Computed values

| Compound | Method | Result |
|---|---|---|
| P63/m AcBr3(10-11) on R-3m KLuS2(10-14) | r2SCAN+rVV10 | work of separation (WoS) 0.44 J m-2; shortest film–substrate distance 2.86 Å; potential step due to the interface dipole 0.72 eV |
| Pb0.5Ca0.5HfO3/Pb0.5Sr0.5SnO3, coherently strained to (001)-oriented Pb0.5Ca0.5HfO3 | a dielectric-dependent hybrid+SOC | VBO (first layer − the second layer) 0.569 eV; calculated band gap E_g of the first layer 4.387 eV; calculated band gap E_g of the second layer 3.316 eV |